First-principles data

1. Si(111) with one F bonded to every outermost Si atom, etch step (*Si)SiF3 + F2(g) → *SiF + SiF4(g) (F2 breaking the last Si-Si back bond; once the site has reacted with 2 F2), 1.15 nm² slab cell: rev-vdW-DF2//r2SCAN+rVV10 (remark: not checked against measurements; an adsorbed atom starts beneath the surface; other bonds change too; the product probably lies well above its usual form) net reaction energy including product desorption, relative to the separated reactants -6.76 eV
2. reaction Ti(N(CH3)2)* → Ti* + N(CH3)2* on Al-terminated γ-TiAl(110): optB88-vdW//rev-vdW-DF2 (remark: this method puts whole depositions too far uphill) reaction energy at infinite separation of the adsorbed species 0.56 eV
3. Mo(110) with a (2×1) overlayer of 0.5 ML O in threefold hollow sites, reaction Ru(dmbd)(CO)3 → C9H9O3Ru* + H* (by C-H scission, on the surface's metal atoms; Ru(dmbd)(CO)3 = tricarbonyl(2,3-dimethylbutadiene)ruthenium), in-plane cell area 1.12 nm²: rev-vdW-DF2//r2SCAN+rVV10 (remark: not checked against measurements) reaction energy with the products still adsorbed, referenced to the separated reactants -0.51 eV
4. reaction Al(CH3CH(CH2)CH3)(CH2CHCH2)* → Al(CH3CH(CH2)CH3)* + CH2CHCH2* on Al/Ir-terminated IrAl(110): r2SCAN+rVV10//rev-vdW-DF2 (remark: this method puts whole depositions too far uphill) reaction energy at infinite separation of the adsorbed species -0.55 eV
5. reaction TiCl4* + AlH2* → AlH2Cl* + TiCl3* on the Al-terminated Al3Ti(110) surface: RPBE//rev-vdW-DF2 (remark: this method puts whole depositions too far uphill) reaction energy at infinite separation of the adsorbed species -0.10 eV
6. the reaction Co(CH2CHCH2)* + H* → Co* + CH3CHCH2* on Si-terminated CoSi2(111): r2SCAN+rVV10//rev-vdW-DF2 (remark: this method puts whole depositions too far uphill) reaction energy at infinite separation of the adsorbed species 0.41 eV
7. dissociation of CH3O* into CH3* and O* on N-terminated ε-TaN(10-11): optB88-vdW//rev-vdW-DF2 (remark: not checked against measurements) reaction energy at infinite separation of the adsorbed species -1.49 eV
8. elementary step CH3C(N)CHO* + * → CH3C(N)CO* + H* on Cu(111): r2SCAN+rVV10//rev-vdW-DF2 (remark: not checked against measurements) reaction energy at infinite separation of the adsorbed species 0.57 eV
9. amorphous TiO2 film surface with an areal OH density of 4.1/nm², reaction O-H* + HfCp(NMe2)3 → O-Hf(C5H5)(NMe2)2* + HNMe2 (HfCp(NMe2)3 = (cyclopentadienyl)tris(dimethylamido)hafnium), in-plane cell area 1.46 nm²: r2SCAN+rVV10 (remark: not checked against measurements; one patch of a glass that a learned potential made) reaction energy with the products still adsorbed, referenced to the separated reactants -3.37 eV, energy of the separated products relative to the separated reactants -1.85 eV, product desorption energy 1.52 eV
10. CH3NH* → CH3N* + H* on the Si-terminated tetragonal WSi2(112) surface: rev-vdW-DF2 (remark: not checked against measurements) reaction energy at infinite separation of the adsorbed species -0.14 eV
11. elementary step BOH* + * → OH* + B* on Ru(0001): rev-vdW-DF2 (remark: not checked against measurements) reaction energy at infinite separation of the adsorbed species 1.02 eV
12. W native oxide, modeled as a-WO3 with 4.1 OH/nm², reaction OH* + BuPO3H2 → O2P(OH)Bu* + H2O (BuPO3H2 = butylphosphonic acid), in-plane cell area 1.46 nm²: ωB97M-V//r2SCAN+rVV10 (remark: not checked against measurements; one patch of a glass that a learned potential made) energy of the separated products relative to the separated reactants -1.17 eV